K3B6O10Br (R3m); r²SCAN; average Bader volume per K atom 19.6 Å3; average Bader volume per B atom 1.4 Å3; average Bader volume per O atom 15.0 Å3; average Bader volume per Br atom 43.9 Å3
ScTe2 (Immm, no. 71); r2SCAN+rVV10; ħω_p 4.02 eV; rms band velocity at the Fermi level 7.57 ×10⁵ m/s; resistivity–mean free path product (ρλ) 26.9 ×10⁻¹⁶ Ω m²; ωp,min 1.00 eV; highest plasma frequency ωp in any direction 6.40 eV; ρλ along the most favorable axis 12.5 ×10⁻¹⁶ Ω m²